Calculated properties

r²SCAN gives an O atom (bonded to 1 In, 1 Ga and 1 Zn; to 1 Ga and 2 Zn without the defect; 3.00 Å from the defect) at an O vacancy holding one H (charge +1; as H on metal; the missing O was bonded to 1 Ga and 2 Zn; nearest metals Zn at 1.9 Å, Zn at 2.1 Å, Ga at 2.1 Å, Zn at 2.8 Å and In at 3.3 Å) in amorphous InGaZnO4 (a-InGaZnO4) (remark: such values missed their lab check; a learned potential made the glass; includes a lasting rearrangement of the glass) a quadrupole coupling C_Q of ¹⁷O of -3.59 MHz and a field-gradient asymmetry η of 0.86.